First-principles data

We ran RPBE on a Si dangling-bond trap with three C back-bonds near the nitridated SiO2/4H-SiC interface on the polar faces (0.7 Å into the 4H-SiC from interface 1, the Si face, (0001), of 4H-SiC against nitrided SiO2, total charge 0, reaction: Si• + H2S → Si-SH + H) (remark: one path at one site in one model; the bonds that change differ from those named; the end was held apart, and is no minimum; not checked against measurements) and found that its relative energy of the final state (zero: separated neutral dangling bond and H2S gas molecule) is 1.97 eV.

We ran DFT (PBEsol) on a monolayer of SnTe isostructural with SnS (at +4% strain along the zigzag axis with the other axis held, in a form that is relaxed from a start with the two planes slid opposite ways, and the metals close together between the chalcogens, on the polar form's lattice) (remark: not checked against measurements; the gap closes, so it's sensitive to the k-mesh; it has no polar well) and found that its energy relative to the polar phase is 322.13 meV per 4-atom cell.

When missing N atom near the interface of a SiO2 film on GaN(1-100) (1.7 Å deep in GaN, measured from interface 1, 4-fold coordinated by Ga) is calculated with HSE06 hybrid DFT (remark: one site in one model; includes a wider rearrangement of the stack; this method missed its lab check), the effective correlation energy U_eff at charge state -1 is 1.28 eV and the effective correlation energy U_eff at charge state -2 is 0.24 eV.

We ran rev-vdW-DF2 on a 4-atom Pt cluster on monolayer 1T-PtSe2 (lowest form found, unreacted with the surface) (remark: the same calculation in r2SCAN+rVV10 missed its lab check; rests on an intact structure that is metastable against reacting with the surface; the program warned about an electronic state) and found that its average energy per atom needed to remove all atoms of the cluster from the surface to vacuum as free atoms is 4.02 eV.

We ran r2SCAN ΔSCF on r2SCAN+rVV10 geometries on an N atom (bonded to 3 Si) of intact adsorbed trisilylamine on clean (001)-oriented monoclinic HfO2 surface (adsorbed at a surface density of 0.95 × 10¹⁴ per cm²) (remark: its lab check passed, but had no case like this; the surface is metastable, as it has a lower form; at best metastable, as a reacted form is lower; a bond of the surface opens) and found that its binding energy Eb of the nitrogen 1s level with respect to the vacuum level of the surface without adsorbates (calibrated to one measured line) is 403.31 eV.

When Zn_Ti substitutional defect in amorphous TiSi (arithmetic mean over sites) is calculated with r2SCAN meta-GGA (remark: not checked against measurements; a learned potential made the glass; some hops differ from the host atom's; only 1 site gave a value; sites were chosen for an easy hop of the host's atom), the solute–vacancy binding energy for an adjacent Ti vacancy (positive = attraction) is -0.31 eV and the vacancy-mechanism activation energy referenced to Ti self-diffusion, ΔEm − Eb with Eb positive for attraction is -0.35 eV.

When SiH(CH3)3 adsorbed on Ir(111) precovered with 7.8 Si per nm² (1.03 nm² cell) is calculated with r2SCAN+rVV10//rev-vdW-DF2 (remark: the same calculation in rev-vdW-DF2 missed its lab check on clean surfaces; it may split as it lands), the change in adsorption energy relative to the clean surface (positive = weaker binding) is 0.13 eV.

When a C atom (bonded to H, 2 C and Mg; one of 2 alike) of intact adsorbed MgCp2 on clean anatase TiO2(101) (adsorbed at a surface density of 0.86 × 10¹⁴ per cm²) is calculated with r2SCAN ΔSCF on r2SCAN+rVV10 geometries (remark: not checked against measurements; partly dissociated, with a bond stretched by over 18%), the C 1s CLS (zero at C attached to H, 2 C and Mg in gas-phase Mg(Cp)2) is -1.16 eV, the initial-state contribution to the C 1s core-level shift relative to C bonded to H, 2 C and Mg in gaseous MgCp2 is 0.31 eV and the screening contribution to the C 1s CLS with respect to C bonded to H, 2 C and Mg in MgCp2(g) is -1.47 eV.